Computed values

rhombohedral Lu2RuNi3 (R-3m, rhombohedral), (10-10) in-plane biaxial strain of -1.2%; PET-OMat-S (machine-learned potential); strain energy 3.194 meV per atom; average in-plane stress (tensile positive) -2.828 GPa
rhombohedral MgCd4S2Se3 (R3m, rhombohedral), -3% axial strain in the [0001] direction; LDA; strain energy 4.693 meV per atom; uniaxial stress σ (positive in tension) -1.868 GPa
tetragonal Mg3BN3 (P4/mmm, tetragonal), -1.2% axial strain in the [110] direction; r²SCAN; strain energy 0.800 meV per atom; uniaxial stress σ (positive in tension) -1.917 GPa
orthorhombic BaNiO2 (Cmcm, orthorhombic), strained +3.6% in shear between [001] and [010]; rigid-ion Morse (force field) (remark: doubtful: it relaxed to a cell whose proportions differ from the given one's by over 8%); strain energy 2.240 meV per atom; tangential stress 1.165 GPa